Zr₅NbN₆ [P6̄m2, #187] was studied in HSE06, where its computed band gap equals 0.0 eV.
TaMo₈ [I4/mmm, #139] (+1.5% shear strain between [001] and [100]) was studied in PBEsol (remark: without LO-TO splitting), where its top optical phonon equals 275 cm⁻¹.
CdAlSbSe [R3m, #160] (-2% biaxial strain in the (0001) plane) was studied in r2SCAN, where its lowest optical phonon at the zone centre (negative if imaginary) equals 43.53 cm⁻¹.
When MgTe (P63mc) is measured, the band gap is 3.49 eV (β, wurtzite, direct). Within LDA, wurtzite MgTe [P6₃mc, #186] is found to have a computed smallest direct gap of 2.229 eV.